{"compound": "reaction Ti(CH3CH(CH3)O)2(NH3)* → Ti(CH3CH(CH3)O)2* + NH3* on N/Ti-terminated TiN(100)", "method": "RPBE//rev-vdW-DF2", "transition-state energy relative to the adsorbed reactant [eV]": 0.74}
{"compound": "OH-terminated α-cristobalite SiO2(101) with 4.9 OH nm⁻² as single silanols", "system": "reaction O-AlCl2* + OH → O-AlCl(OH)* + Cl (ligand's substitution by a radical; following O-H* + AlCl3 → O-AlCl2* + HCl; the grafted Al is bonded to one O and one OH of the surface), 1.63 nm² surface cell", "method": "HSE06-D3(BJ)//r²SCAN+rVV10", "remark": "not checked against measurements", "ΔE_rxn (separated reactants → separated products) [eV]": -0.52, "relative energy of the adsorbed product state before desorption (separated reactants = 0) [eV]": -0.90, "volatile by-product desorption energy [eV]": 0.37}
{"compound": "amorphous InGaZnO4", "system": "In atom (bonded to 5 O at 2.06 to 2.26 Å), defect-free, quenched sample 8", "method": "LAK on r²SCAN geometries", "remark": "such values missed their lab check, which had only other elements; a learned potential made the glass", "C_Q (e²qQ/h) of ¹¹⁵In [MHz]": -222}
{"compound": "Si vacancy with added H near the interface of SiO2 on the polar faces of 4H-SiC", "system": "3.2 Å from the SiO2/4H-SiC(0001) Si-face interface (interface 1), on the 4H-SiC side", "method": "HISS", "remark": "one site in one model; a metastable level in HSE06; the defect moves or rebonds away from this site; a broken-symmetry spin state; the same calculation in HSE06 missed its lab check", "+1/0 CTL referenced to the 4H-SiC VBM [eV]": 1.40}